Calculated properties

Compound & Space group & System & Functional & Remark & Result \\
\hline
3C-SiC & - & B atom occupying a Si lattice site adjacent to a N atom occupying a C lattice site, 3C polytype, charge 0, C3v symmetry, atom: the defect's N, with 3 Si as neighbours & r²SCAN & - & highest local vibrational mode (LVM) frequency with only this atom allowed to move 708 cm-1; Einstein-oscillator wavenumber ν̃_E for one atom vibrating along its second-stiffest axis in an otherwise rigid lattice 706 cm-1; lowest principal Einstein frequency of the atom with the rest of the lattice held fixed 458 cm-1 \\
diamond (C) & - & Ge at a substitutional site adjacent to N at a substitutional site, charge 0, Cs symmetry, atom: the defect's N, with 2 C and 1 Ge as neighbours & PBEsol at r²SCAN's lattice & - & highest local vibrational mode (LVM) frequency with only this atom allowed to move 1029 cm-1 \\
2H-AlN & - & Si atom occupying an Al lattice site adjacent to the N vacancy, charge +1, Cs symmetry, atom: the defect's Si, with 3 N as neighbours & HSE06 at r²SCAN's lattice & - & highest local vibrational mode (LVM) frequency with only this atom allowed to move 476 cm-1 \\
monoclinic HfO2 & P21/c, No. 14 & Ti atom occupying a Hf lattice site adjacent to interstitial H, charge 0, C1 symmetry, atom: the defect's H, with 1 O and 1 Ti as neighbours & r²SCAN & - & highest local vibrational mode (LVM) frequency with only this atom allowed to move 3243 cm-1; Einstein-oscillator wavenumber ν̃_E for one atom vibrating along its second-stiffest axis in an otherwise rigid lattice 916 cm-1; lowest principal Einstein frequency of the atom with the rest of the lattice held fixed 832 cm-1 \\
cubic BAs & F-43m, No. 216 & As vacancy adjacent to interstitial H, charge +1, C3v symmetry, atom: the defect's H, with 1 B as neighbours & r²SCAN & - & highest local vibrational mode (LVM) frequency with only this atom allowed to move 2371 cm-1; Einstein-oscillator wavenumber ν̃_E for one atom vibrating along its second-stiffest axis in an otherwise rigid lattice 816 cm-1; lowest principal Einstein frequency of the atom with the rest of the lattice held fixed 816 cm-1 \\
alpha-GaN & - & Be atom occupying a Ga lattice site adjacent to interstitial F, charge -1, Cs symmetry, atom: the defect's F, with 1 Be, 3 N and 4 Ga as neighbours & r²SCAN & - & highest local vibrational mode (LVM) frequency with only this atom allowed to move 556 cm-1; Einstein-oscillator wavenumber ν̃_E for one atom vibrating along its second-stiffest axis in an otherwise rigid lattice 298 cm-1; lowest principal Einstein frequency of the atom with the rest of the lattice held fixed 275 cm-1 \\
beta-Ga2O3 & C2/m, No. 12 & Al atom occupying a Ga lattice site, charge 0, at a 6-fold site of Ga, Cs symmetry, atom: the defect's Al, with 6 O as neighbours & PBEsol at r²SCAN's lattice & - & highest local vibrational mode (LVM) frequency with only this atom allowed to move 430 cm-1 \\
ZB GaAs & - & Cu atom occupying a Ga lattice site adjacent to a S atom occupying an As lattice site, charge -1, C3v symmetry, atom: the defect's S, with 1 Cu and 3 Ga as neighbours & PBEsol at r²SCAN's lattice & - & Einstein wavenumber ν̃_E in the stiffest direction with the remaining atoms held fixed (supercell of 64 sites, one k-point) 252 cm-1 \\
2H-WSe2 & - & Mo atom occupying a W lattice site adjacent to interstitial H, 2H polytype, at the measured lattice, charge +1, Cs symmetry, atom: the defect's H, with 3 W as neighbours & r²SCAN & - & highest local vibrational mode (LVM) frequency with only this atom allowed to move 1351 cm-1; Einstein-oscillator wavenumber ν̃_E for one atom vibrating along its second-stiffest axis in an otherwise rigid lattice 1344 cm-1; lowest principal Einstein frequency of the atom with the rest of the lattice held fixed 790 cm-1 \\
bixbyite In2O3 & - & C atom occupying an O lattice site adjacent to a Ga atom occupying an In lattice site, charge +4, C1 symmetry, atom: the defect's C, with 2 O and 1 Ga as neighbours & r²SCAN & the defect has a further local mode, which wasn't calculated & highest local vibrational mode (LVM) frequency with only this atom allowed to move 1228 cm-1; Einstein-oscillator wavenumber ν̃_E for one atom vibrating along its second-stiffest axis in an otherwise rigid lattice 1146 cm-1; lowest principal Einstein frequency of the atom with the rest of the lattice held fixed 435 cm-1 \\
rock-salt MgO & - & F atom occupying an O lattice site adjacent to interstitial H, charge 0, C3v symmetry, atom: the defect's F, with 1 H and 3 Mg as neighbours & r²SCAN & - & highest local vibrational mode (LVM) frequency with only this atom allowed to move 435 cm-1; Einstein-oscillator wavenumber ν̃_E for one atom vibrating along its second-stiffest axis in an otherwise rigid lattice 432 cm-1; lowest principal Einstein frequency of the atom with the rest of the lattice held fixed 432 cm-1 \\
theta-Al2O3 & - & Hf atom occupying an Al lattice site adjacent to interstitial H, charge 0, Cs symmetry, atom: the defect's H, with 2 Al, 1 Hf and 4 O as neighbours & r²SCAN & - & highest local vibrational mode (LVM) frequency with only this atom allowed to move 1674 cm-1; Einstein-oscillator wavenumber ν̃_E for one atom vibrating along its second-stiffest axis in an otherwise rigid lattice 1445 cm-1; lowest principal Einstein frequency of the atom with the rest of the lattice held fixed 1335 cm-1 \\